Simulation summary

Formula & Space group & Method & Magnetic anisotropy constant [MJ/m³] & Magnetic anisotropy energy [meV per magnetic atom] \\
\hline
Mn4GaAl3 & Pmmm & r2SCAN + spin-orbit coupling & 0.010 & 0.0018 \\
ScFeGe & P4/nmm & r2SCAN + spin-orbit coupling & -0.29 & -0.091 \\